First-principles data

optB88-vdW//r2SCAN+rVV10 run on dried amorphous SiO2, with strained, exposed Si and 1.4 free OH per nm², SnCl4 adsorbed, 1.45 nm² cell (remark: not checked against measurements; one patch of a glass that a learned potential made; the slab has a lower form) finished: E_ads of the molecule (negative = bound) = -0.94 eV
optB88-vdW//r2SCAN+rVV10 run on a-HfO2 slab with 6.7 surface OH per nm², methanesulfonic acid adsorbed, supercell area of 1.19 nm² (remark: not checked against measurements; one patch of a glass that a learned potential made) finished: E_ads of the molecule (negative = bound) = -1.20 eV